crystal & system & theory & remark & log10 of the equilibrium fractional coverage by the intact molecule, ignoring reactions (250 °C) \\
\hline
methylated amorphous SiO$_{2}$ as a model for SiOCH, with 2.8 Si–CH$_{3}$ nm⁻² and 1.4 OH nm⁻² & tetrakis(dimethylamido)hafnium adsorbed on a full inhibitor layer of butylphosphonic acid (bound by BuPO3H2 + OH* → PC4H10O3* + H2O; 0.7 per nm²), lateral cell area 1.45 nm², under 10 Pa of gas & transition-state theory on ωB97M-V//r²SCAN+rVV10 & not checked against measurements; one patch of a glass that a learned potential made; the slab may have a lower form; with estimated vibrations & -7.6 \\
amorphous Si$_{3}$N$_{4}$ film surface with NH$_{2}$ and NH site densities of 4.3 and 4.3 nm⁻², respectively & tetrakis(tert-butoxo)hafnium adsorbed on a full inhibitor layer of acetylacetone (enol) (bound by Hacac + NH2* → C5H7O2* + NH3; 3.4 per nm²), lateral cell area 1.16 nm², under 10 Pa of gas & transition-state theory on ωB97M-V//r²SCAN+rVV10 & not checked against measurements; crowded by its periodic images; one patch of a glass that a learned potential made; the slab has a lower form; with estimated vibrations & -6.7 \\
a-Al$_{2}$O$_{3}$ with an OH site density of 7.2 sites/nm² & trichloro(cyclopentadienyl)hafnium adsorbed, lateral cell area 1.11 nm², under 10 Pa of gas & transition-state theory on HSE06-D3(BJ)//r²SCAN+rVV10 & not checked against measurements; includes a surface proton's move; one patch of a glass that a learned potential made; the slab has a lower form & 0.0 \\
bare W(110) & triethylaluminium adsorbed on a full inhibitor layer of aniline (bound by aniline → C6H6N* + ½ H2; 2.0 per nm²), 1.48 nm² cell, gas at 10 Pa & transition-state theory on r²SCAN+rVV10 & not checked against measurements; the inhibitors move aside, over an unknown barrier; with estimated vibrations & 0.0 \\
bare ruthenium(0001) & tricarbonyl(trimethylenemethane)ruthenium adsorbed on a full inhibitor layer of trimethylamine (bound by NMe3 → C3H8N* + ½ H2; 3.2 per nm²), lateral cell area 1.57 nm², under 10 Pa of gas & transition-state theory on optB88-vdW//r²SCAN+rVV10 & not checked against measurements; it binds more strongly between the inhibitors; rates may be too high at low temperature; with estimated vibrations & -6.8 \\
a-HfO$_{2}$ with an OH site density of 6.7 sites/nm² & dimethylbis(methylcyclopentadienyl)hafnium adsorbed on a full inhibitor layer of aniline (bound by aniline + OH* → C6H6N* + H2O; 4.2 per nm²), less one molecule per cell,, lateral cell area 1.19 nm², under 10 Pa of gas & transition-state theory on optB88-vdW//r²SCAN+rVV10 & not checked against measurements; one patch of a glass that a learned potential made; with estimated vibrations & -5.3 \\